CaGd2O4 (Fd-3m, No. 227) was studied in r2SCAN, where its EFG Vzz (Ca) equals 0.00 ×10²¹ V/m², its EFG Vzz (Gd) equals -10.9 ×10²¹ V/m², its EFG asymmetry parameter η at the Gd site equals 0.00, its magnitude of CQ(Gd) equals 333 MHz, its highest NQR transition frequency for Gd equals 167 MHz and its EFG Vzz (O) equals 0.017 ×10²¹ V/m².
Cl6MnNaRb3 (R-3m, No. 166) was studied in r2SCAN+U+rVV10, where its EFG Vzz (Rb) equals -5.88 ×10²¹ V/m², its EFG asymmetry parameter η at the Rb site equals 0.67, its magnitude of CQ(Rb) equals 19.0 MHz, its highest NQR transition frequency for Rb equals 10.2 MHz, its EFG Vzz (Na) equals -0.36 ×10²¹ V/m² and its EFG asymmetry parameter η at the Na site equals 0.00.
C2NSc2Y2 (C2/m, No. 12) was studied in r2SCAN, where its EFG Vzz (C) equals 1.36 ×10²¹ V/m², its EFG asymmetry parameter η at the C site equals 0.13, its EFG Vzz (N) equals -2.22 ×10²¹ V/m², its EFG asymmetry parameter η at the N site equals 0.21, its magnitude of CQ(N) equals 1.10 MHz and its highest NQR transition frequency for N equals 0.881 MHz.
AlCa2InS5 (Cmc21, No. 36) was studied in r2SCAN, where its EFG Vzz (In) equals 2.59 ×10²¹ V/m², its EFG asymmetry parameter η at the In site equals 0.26, its magnitude of CQ(In) equals 48.3 MHz, its highest NQR transition frequency for In equals 8.00 MHz, its EFG Vzz (Al) equals -1.38 ×10²¹ V/m² and its EFG asymmetry parameter η at the Al site equals 0.65.
Ti2NbRh5 (Pbam) was studied in r2SCAN, where its EFG Vzz (Ti) equals -1.08 ×10²¹ V/m², its EFG asymmetry parameter η at the Ti site equals 0.64, its magnitude of CQ(Ti) equals 6.45 MHz, its highest NQR transition frequency for Ti equals 1.32 MHz, its EFG Vzz (Nb) equals 4.16 ×10²¹ V/m² and its EFG asymmetry parameter η at the Nb site equals 0.33.
YSc2Rh (Immm) was studied in r2SCAN, where its EFG Vzz (Rh) equals -9.14 ×10²¹ V/m² and its EFG asymmetry parameter η at the Rh site equals 0.38.
Within r2SCAN+U, B2BaMoO6 (P-1, No. 2) is found to have an EFG Vzz (Ba) of 2.99 ×10²¹ V/m², an EFG asymmetry parameter η at the Ba site of 0.85, a magnitude of CQ(Ba) of 17.1 MHz, a highest NQR transition frequency for Ba of 9.52 MHz, an EFG Vzz (Mo) of -12.1 ×10²¹ V/m² and an EFG asymmetry parameter η at the Mo site of 0.44.
Within r2SCAN, La3Pt8Sr (R3m, No. 160) is found to have an EFG Vzz (Sr) of -0.21 ×10²¹ V/m², an EFG asymmetry parameter η at the Sr site of 0.00, a magnitude of CQ(Sr) of 1.56 MHz and a highest NQR transition frequency for Sr of 0.259 MHz.
C13H11CuN3O2S (P-1, No. 2) was studied in r2SCAN+rVV10, where its EFG Vzz (Cu) equals -14.9 ×10²¹ V/m², its EFG asymmetry parameter η at the Cu site equals 0.07, its magnitude of CQ(Cu) equals 79.4 MHz, its highest NQR transition frequency for Cu equals 39.7 MHz, its EFG Vzz (S) equals 21.3 ×10²¹ V/m² and its EFG asymmetry parameter η at the S site equals 0.06.
CrMnPt6 (P-6m2, No. 187) was studied in r2SCAN, where its EFG Vzz (Cr) equals -1.46 ×10²¹ V/m², its EFG asymmetry parameter η at the Cr site equals 0.04, its magnitude of CQ(Cr) equals 5.30 MHz, its highest NQR transition frequency for Cr equals 2.65 MHz, its EFG Vzz (Mn) equals -0.67 ×10²¹ V/m² and its EFG asymmetry parameter η at the Mn site equals 0.81.
Within r2SCAN, MnRhGa (P63/mmc) is found to have an EFG Vzz (Mn) of -0.89 ×10²¹ V/m², an EFG asymmetry parameter η at the Mn site of 0.00, a magnitude of CQ(Mn) of 7.13 MHz, a highest NQR transition frequency for Mn of 2.14 MHz, an EFG Vzz (Rh) of 8.41 ×10²¹ V/m² and an EFG asymmetry parameter η at the Rh site of 0.00.
Within r2SCAN, N3OTi4 (Pm-3m, No. 221) is found to have an EFG Vzz (O) of 0.00 ×10²¹ V/m² and an EFG Vzz (N) of -0.04 ×10²¹ V/m².